Calculated properties

Crystal	Space group	Case	measured	Functional	Remark	Result
YTlOSe	Pmm2	-0.8% biaxial strain in the (010) plane	-	PET-MAD-S 1.6 (machine-learned potential)	doubtful: it relaxed to a cell whose proportions differ from the given one's by over 8%	atomic volume 28.4 Å3/atom
TiSSe	C2/m	-	-	PBE+D3(BJ)	-	bulk elastic modulus 43 GPa
ZnPbS<sub>2</sub>	Cm	+1.5% biaxial strain parallel to (010)	-	PBE0@PBE	-	calculated energy gap 2.22 eV
TiSi<sub>2</sub>O<sub>6</sub>	C222	-	-	PBEsol	-	a 5.155 Å; length of lattice vector b 9.434 Å; c-axis length 5.827 Å; crystallographic density D<sub>x</sub> 2.344 g cm⁻³; ⟨d<sub>NN</sub>⟩ 1.643 Å; shortest Si–neighbor distance in the first coordination shell 1.618 Å
Ti2Ni2GeSi	P21/m	+0.5% biaxial strain in the (010) plane	-	r2SCAN	doubtful: the average over energy may be far from the value at the Fermi level itself, and can even change the other way	DOS within ~0.4 eV of E<sub>F</sub> 0.486 states/eV per atom
Zr<sub>2</sub>HfLi	Pmm2	under uniaxial strain of -1.5% in the [001] direction	-	MACE-MPA-0 (machine-learned potential)	-	atomic volume 21.4 Å3/atom
Al<sub>4</sub>ScYN<sub>6</sub>	Cm	-0.75% biaxial strain parallel to (001)	-	r2SCAN	-	calculated lowest direct band-gap energy E<sub>dir</sub> 2.094 eV
Fe<sub>2</sub>ScGe<sub>2</sub>	Pbcm	-	-	PBE	-	max. atomic spin moment m<sub>s</sub> 1.980 μB
beta-YDS	C2/m	-	Y2Si2O7 (γ, P21/c): bulk modulus 112 GPa (ceramic)	PET-OMAD-S (machine-learned potential)	-	bulk elastic modulus 141 GPa
Ni2ZnSi	Fm-3m	on the lattice of Ni2ZnGe	-	PET-OMat-S (machine-learned potential)	-	bulk elastic modulus 124 GPa
BaSrZrTiO6	Pmm2	+4.5% biaxial strain in the (001) plane	-	PBE+U	doubtful	harmonic average of the effective mass of holes over crystal directions 1.654 m_0
NbW3Se8	P-6m2	+1% biaxial strain in the (0001) plane	-	GFN1-xTB (tight binding)	-	DOS within ~0.4 eV of E<sub>F</sub> 0.305 states/eV per atom; elastic strain energy 2.077 meV per atom; average in-plane stress (tensile positive) 1.727 GPa
HfTi2TaO8	Pmmm	-	-	PBE	-	crystallographic density D<sub>x</sub> 6.938 g cm⁻³; ⟨d<sub>NN</sub>⟩ 2.014 Å; a 3.070 Å; length of lattice vector b 6.725 Å; c-axis length 6.762 Å; mean bond length between the Ta site and its 6 nearest neighbours 2.018 Å
Zn<sub>9</sub>Ni<sub>6</sub>EuCa<sub>2</sub>	P6/mmm	-	-	PBE+U	-	max. atomic spin moment m<sub>s</sub> 6.720 μB
NbTaCN	Pmm2	under uniaxial strain of +3% in the [010] direction	-	PET-OMat-S (machine-learned potential)	-	atomic volume 11.5 Å3/atom
FeTiLa<sub>2</sub>O<sub>6</sub>	R-3	-	-	PBEsol	-	atomic volume 12.0 Å3/atom
Cu<sub>3</sub>Zn<sub>2</sub>Ca	Cmmm	under uniaxial strain of +3% in the [100] direction	-	PBEsol	-	atomic volume 15.6 Å3/atom
Sn<sub>3</sub>Se<sub>4</sub>S<sub>2</sub>	-	two-dimensional structure, uniaxially strained in-plane by -1%, normal to a shortest lattice vector	-	r2SCAN	-	ionization energy 6.52 eV
Cd<sub>3</sub>In	Pm-3m	in the NbCd<sub>3</sub> lattice	-	r2SCAN	-	bulk elastic modulus 111 GPa
CoCl2	-	sheet	-	r2SCAN+rVV10	-	calculated energy gap 1.53 eV
Pb<sub>2</sub>Hf<sub>2</sub>Ca	P4/nmm	in the CaTi<sub>2</sub>Pb<sub>2</sub> lattice	-	PBEsol	-	calculated energy gap 0.00 eV
ordered Ga<sub>0.25</sub>Al<sub>0.75</sub>P<sub>0.25</sub>Sb<sub>0.5</sub>As<sub>0.25</sub>	Pm	-	-	r2SCAN+D3(BJ)-ATM	-	ΔE<sub>f</sub> -0.38 eV per atom
Pd<sub>3</sub>Pt<sub>2</sub>Ge<sub>2</sub>Si<sub>3</sub>	P3m1	-	-	TPSS	doubtful: it includes the strain energy of another functional's geometry	ΔE<sub>f</sub> -0.16 eV per atom
GeSi8C	Imm2	+1.12% shear strain between [010] and [100]	-	PBE	-	⟨d<sub>NN</sub>⟩ 2.265 Å; shortest C–neighbor distance in the first coordination shell 2.102 Å; largest C–ligand distance in the first coordination shell 2.106 Å